DFT results

Q: What does r²SCAN give for CoNi3Al8 [Pm-3m] (remark: doubtful)?
A: The E<sub>mix</sub> (ref. CoAl<sub>2</sub> and NiAl<sub>2</sub>, both Fm-3m) is -2.137 meV atom⁻¹.